Computed values

| Compound | Space group | Case | Functional | Remark | γ_surf [J m-2] |
|---|---|---|---|---|---|
| Ta6In3C4(0001) surface | R3m | - | r2SCAN | - | 0.67 |
| HfGeSi(131) surface | Cmcm | - | r2SCAN | - | 1.32 |
| HfZr2N4(101) surface | I-42d | - | r2SCAN | - | 2.25 |
| Hf4Ir2Pd2Sn2SbAs(01-18) surface | R3m | - | r2SCAN | may be polar | 1.93 |
| KBa2SrRu2O9 | P63/mmc | (10-13) surface | r2SCAN | - | 0.78 |
| FeRuIrGe(10-1) surface | P2_1/m | - | r2SCAN | - | 1.72 |
| La2AcWO6Cl3 | P21/m | (100) surface | r²SCAN+rVV10 | - | 0.67 |
| LiHg2InS4 | I-4 | (102) surface | r2SCAN | - | 0.40 |
| Cd3BeTe4(230) surface | Pmn2_1 | - | r²SCAN+rVV10 | - | 0.37 |
| ZnBeSnSiN4(213) surface | I-4 | - | r2SCAN | may be polar | 2.31 |
| Ba2PdGa(001) surface | P2_1/m | - | r2SCAN | - | 0.31 |
| Y5RhSn4(010) surface | Cmcm | - | r2SCAN | - | 0.82 |
| BaSr16Zn7W8O48(100) surface | P-1 | - | r2SCAN | - | 1.03 |
| bismuthinite (Bi2S3) | - | (100) surface plane | r2SCAN | - | 0.15 |
| SbAs3Se6 | P21/m | (10-3) surface | r²SCAN+rVV10 | - | 0.21 |
| Mg32TeSe25S6 | R3m | (11-20) surface | r2SCAN | - | 0.56 |
| Sb2TeSe2(0001) surface | R3m | - | r²SCAN+rVV10 | - | 0.18 |
| AcRuGe3(111) surface | Pm-3n | - | r2SCAN | - | 1.06 |
| BiNiSe(010) surface | Pmn2_1 | - | r²SCAN+rVV10 | - | 0.68 |
| HgZn3S4 | Pmn21 | (230) surface | r2SCAN | - | 0.40 |
| Pb2AlTaO6(110) surface | Fm-3m | - | r2SCAN | - | 1.06 |
| Os2ZrSi | Fm-3m | (221) surface | r2SCAN | - | 2.40 |
| Ni7RhAs7Se8S(100) surface | P1 | - | r2SCAN | - | 0.46 |
| KWO3(010) surface | Cmcm | - | r2SCAN | - | 0.22 |
| TaNiB2(100) surface | Pnma | no spin | r2SCAN | - | 3.19 |
| Be5Sb2Te4(210) surface | Pnma | - | r²SCAN+rVV10 | - | 0.68 |
| Ni3Pt2(20-1) surface | P-1 | - | r2SCAN | - | 1.81 |
| TeF6 | R-3 | (11-23) surface | r²SCAN+rVV10 | - | 0.13 |
| Mg11Zn4InS16(103) surface | I4/mmm | - | r2SCAN | - | 0.53 |
| ScTi2Mo2Tc2(11-26) surface | R-3m | - | r2SCAN | - | 2.61 |
| Rb2PbTe2(011) surface | Ibam | - | r2SCAN | - | 0.15 |
| Al14P8Te9(001) surface | P2_1 | - | r2SCAN | - | 0.37 |